DFT results

formula	symmetry	case	method	remark	result
Cd₆SSe₂Te₃	Pmm2	neutral Te antisite on the Se site, calculated in a cell of 24 atoms	HSE06	-	mean outward displacement of first-shell atoms from the defect site 0.131 Å; largest host-atom relaxation distance 0.145 Å
cubic BaZrO₃	-	Cr replacing Zr, 1 in every 8 substituted	r2SCAN+rVV10	-	total magnetization of the cell 2 Bohr magnetons; largest on-site spin moment 1.939 Bohr magnetons
Hf₃Se	Cmcm	Sn replacing Hf (15-fold site), 1 in every 18 substituted	r²SCAN	-	density of states within about 0.4 eV of the Fermi energy 0.599 states/eV per atom
Ge3Te4	R-3m	sheet, 1 layer	r2SCAN+rVV10	-	calculated electronic band gap 0.00 eV
Fe₃ZnSb₈	P2/m	-	PBEsol	-	unit cell dimension a 5.778 Å; b 3.283 Å; cell length c 13.05 Å
TiMoNi₂Al₄	Pmm2	-	LDA	-	density of states within about 0.4 eV of the Fermi energy 0.681 states/eV per atom
CsTe₄	P2₁/c	neutral Te vacancy defect (site 2 of 4), supercell size: 40 atoms, chemical potential limit: Cs-rich	PET-OMat-S (machine-learned potential)	-	defect formation enthalpy ΔH_f 0.04 eV
In₂CoNiSb₂	R3m	(112̄0) face, 4.3 Å thin film	vdW-DF-C09	-	density of states within about 0.2 eV of the Fermi energy 0.769 states/eV per atom
BaSnBi₂	-	(001) thin film, approximately 9 Å thick, indexed in the unit cell of the ordered structure	r²SCAN	-	density of states within about 0.2 eV of the Fermi energy 0.254 states/eV per atom
In₆Se₃S₂	C2/m	neutral interstitial S, 33-atom supercell, elemental reference states	PBEsol	-	defect formation enthalpy ΔH_f 0.28 eV
W4Mn	I4/m	-	r²SCAN	-	average volume per atom 15.3 Å³/atom
ordered GaTe₀.₅Se₀.₂₅S₀.₂₅	-	neutral Ga vacancy defect (site 7 of 8) in a sheet, calculated in a cell of 32 atoms	TM	doubtful	work function 5.51 eV
K₂AgCoH₆	P3̄m1	(112̄0) face, 8.4 Å thin film	HSE06	-	EA 1.88 eV
Ag₂AsS₃	Cm	Cl replacing S (next to 2 Ag and 2 As), 1 in every 15 substituted	PET-OMat-S (machine-learned potential)	-	substitution energy -0.89 eV
LaAu₂Zn₂	I4/mmm	-	BEEF-vdW	-	density of states within about 0.2 eV of the Fermi energy 0.611 states/eV per atom
PtNi₈	I4/mmm	-	PET-OMat-S (machine-learned potential)	without LO-TO splitting	ω_max(Γ) 271 1/cm
ordered Ag₂CdSn₀.₅Ge₀.₅S₄	Pm	-	PBEsol	-	calculated electronic band gap 0.36 eV
ordered Cd₀.₇₅Zn₀.₂₅S₀.₇₅Te₀.₂₅	Pm	-	r²SCAN	-	B_0 58 GPa
ordered In₀.₅Al₀.₅Se	Cc	As replacing Se (site 2 of 2), 1 in every 16 substituted	PET-MAD-S 1.6 (machine-learned potential)	doubtful: it relaxed to a cell whose proportions differ from the given one's by over 8%	substitution energy 1.33 eV
Y₃AgAl₃Ge₂	P31m	neutral Ge vacancy defect, calculated in a cell of 27 atoms	optPBE-vdW	-	density of states within about 0.4 eV of the Fermi energy 0.457 states/eV per atom
Cs₂KIrF₆	Fm3̄m	-	r²SCAN	-	ΔE_f -2.56 eV atom⁻¹
Pb₃SnSe₄	I4/mmm	(100) face, 15.2 Å thin film	HSE06	-	EA 3.60 eV
delafossite ScCuO2	R-3m	Ta substituting for Cu, 1 in 7	PBEsol+SOC	-	total magnetization of the cell 1.988 Bohr magnetons; largest on-site spin moment 0.862 Bohr magnetons; magnitude of the largest atomic orbital magnetic moment 0.075 Bohr magnetons
BaThSb₂	R3̄m	(112̄0) face, 11.5 Å thin film	HISS	-	EA 3.34 eV